Computed values

[r²SCAN] Cu1 Lu1 Se2 [#10]: volume = 22.3 A^3/atom